{"formula": "Sr₂TeBr₂", "sg": "R3̄m", "xc": "rev-vdW-DF2", "E_f [eV atom⁻¹]": -2.14}
{"formula": "A15 V₃Pd", "xc": "AM05", "remark": "doubtful: it includes the strain energy of another functional's geometry", "E_f [eV atom⁻¹]": -0.14}
{"formula": "Si₅C₃", "sg": "P4̄m2", "xc": "WC", "E_f [eV atom⁻¹]": 0.83}
{"formula": "ZrCrGaC", "sg": "P3m1", "xc": "DFT (r2SCAN)", "E_f [eV atom⁻¹]": -0.43}
{"formula": "AgPd₂Zn", "sg": "P4/mmm", "case": "Cmmm starting structure", "xc": "r²SCAN+SOC", "E_f [eV atom⁻¹]": -0.31}
{"formula": "MgNi₄Ga₃", "sg": "R3̄m", "xc": "MACE-MPA-0 (machine-learned potential)", "E_f [eV atom⁻¹]": -0.37}
{"formula": "C₂₄H₁₄N₂O₂S₂", "sg": "P2₁/c", "xc": "revTPSS", "remark": "doubtful: it includes the strain energy of another functional's geometry", "E_f [eV atom⁻¹]": -0.05}
{"formula": "TaIr₃", "sg": "I4/mmm", "xc": "vdW-DF-cx", "remark": "doubtful: it includes the strain energy of another functional's geometry", "E_f [eV atom⁻¹]": -0.62}
{"formula": "Li₂Al₂GeO₆", "sg": "C2/m", "xc": "DFT (PBEsol)", "E_f [eV atom⁻¹]": -2.50}
{"formula": "VCu3", "sg": "P4/mmm", "xc": "rev-vdW-DF2", "remark": "doubtful: it includes the strain energy of another functional's geometry", "E_f [eV atom⁻¹]": 0.06}
{"formula": "Sc4Au3Zn", "sg": "P4/mmm", "xc": "BEEF-vdW", "E_f [eV atom⁻¹]": -0.66}
{"formula": "MnRh₅Ag₂", "sg": "I4/mmm", "xc": "MACE-MPA-0 (machine-learned potential)", "remark": "not the ground state", "E_f [eV atom⁻¹]": 0.07}
{"formula": "YCoAl₄", "sg": "Cmcm", "xc": "DFT (PBEsol)", "E_f [eV atom⁻¹]": -0.53}
{"formula": "MoIrCo₆", "sg": "P4/mmm", "xc": "SevenNet-0 (machine-learned potential)", "E_f [eV atom⁻¹]": -0.04}
{"formula": "Ca₂TaTiO₆", "sg": "R3", "xc": "MS-PBEl", "remark": "doubtful: it includes the strain energy of another functional's geometry", "E_f [eV atom⁻¹]": -2.97}
{"formula": "BaSr₄Ca", "sg": "Amm2", "xc": "DFT (r2SCAN)", "E_f [eV atom⁻¹]": 0.02}